Calculated properties

We ran derived from HSE06, and from the study of a defect (r2SCAN, against HSE06's band edges) on a H interstitial defect (H<sub>i</sub>) in BeSi<sub>3</sub>O<sub>7</sub> (space group #39) and found that its energy of formation of singly positively charged hydrogen with the Fermi energy at the hydrogen donor level is 2.61 eV.